Computed values

LiPtGa2 (Fm-3m) / r2SCAN / ε_2^inter(3 eV) 11 / ε_2^inter(5 eV) 6.1
yttrium indium selenide (Y7InSe5) (Cmcm, no. 63) / r2SCAN+rVV10 / plasma frequency ω_p 2.35 eV / root mean square (RMS) electron velocity on the Fermi surface 3.13 ×10⁵ m/s / ρλ 30.3 ×10⁻¹⁶ Ω m² / minimum unscreened plasma frequency 1.75 eV / largest intraband plasma frequency 2.70 eV / electrical resistivity times electron mean free path (ρ·λ) for transport along the best axis 23.3 ×10⁻¹⁶ Ω m²
TlGd(SeO4)2 (P-3m1, no. 164) / r2SCAN / net spin moment 0.58 Bohr magnetons per atom
erbium nickel germanide (ErNiGe2) (Immm, no. 71) / r2SCAN / principal component of the electric field gradient at the nickel site 2.30 ×10²¹ V/m² / nickel electric field gradient (EFG) asymmetry parameter 0.86 / magnitude of the Ni quadrupole coupling constant 9.01 MHz / highest Ni NQR frequency 5.02 MHz
CmVO3 (Pnma, no. 62) / r2SCAN+U shifted to the HSE06 gap / calculated energy difference ΔE (absorption onset minus band gap) 0.03 eV / photon energy hν at the 10 per micron onset of direct absorption 2.97 eV / direct absorption coefficient at 589 nm 0.00 per μm / theoretical maximum power conversion efficiency of a 0.5 μm thick solar cell from direct absorption 16.7 %
WPd6Pt2 (C2/m) / r2SCAN / orbital-resolved DOS at E_F for W 5d (eV⁻¹ per W atom) 0.72 / orbital-resolved DOS at E_F for Pd 4d (eV⁻¹ per Pd atom) 0.57 / orbital-resolved DOS at E_F for Pt 5d (eV⁻¹ per Pt atom) 0.60
Hf2Ru5SiB2 (P4/mbm, no. 127) / r2SCAN / B 2p orbital occupancy per atom 2.4 / occupied B 2p band centre relative to E_F -4.19 eV
titanium nickel rhodium germanide (TiNiRhGe) (I-4m2, no. 119) / r2SCAN / absorption cross section per unit volume of a small sphere in water from 400 to 700 nm 9.6 μm²/μm³ / absorption cross section per unit volume of a small sphere in water from 700 to 1350 nm 3.0 μm²/μm³
margarite (CaAl4Si2O10(OH)2) / r2SCAN / shortest H–O bond length 0.96 Å / shortest Si–O bond length 1.62 Å / shortest Al–O bond length 1.72 Å / shortest Ca–O bond length 2.40 Å
niobium aluminum boride (Nb4AlB) (P4/mcc, no. 124) / r2SCAN / average imaginary part of the interband relative permittivity (800–2500 nm) 39
NbO(AsO4) (Pna21, no. 33) / r2SCAN / average atomic basin volume of niobium from Bader analysis 8.9 Å^3 / average atomic basin volume of arsenic from Bader analysis 7.8 Å^3 / average atomic basin volume of oxygen from Bader analysis 16.8 Å^3
CuInHfSe3 (Cmcm) / r2SCAN / V/N 23.3 A^3/atom
Fe7Al2 intermetallic (P-3m1, no. 164) / r2SCAN / Fe 3d orbital occupancy per atom 6.8 / occupied Fe 3d band centre relative to E_F -2.48 eV / Al 3p orbital occupancy per atom 2.7 / occupied Al 3p band centre relative to E_F -3.66 eV
SrMo(PO4)2 (P-1, no. 2) / r2SCAN+U / K/μ 1.89 / longitudinal wave velocity 4.42 km s⁻¹ / sound velocity v_T (shear mode) 2.46 km s⁻¹ / Debye-averaged speed of sound 2.74 km s⁻¹ / characteristic Debye temperature Θ 342 K / κ_ph,min 0.91 W/(m K)
C12H8N2O6S (Pmn21) / r2SCAN+rVV10 / ΔE_f -0.15 eV per atom
C17H14N2O3 (P-1, no. 2) / r2SCAN+rVV10 / electron effective mass along a direction 3° from [100] 1.5 m0 / electron effective mass m_e* at 18° to [01−1] 15 m0 / electron effective mass m_e* at 17° to [011] 49 m0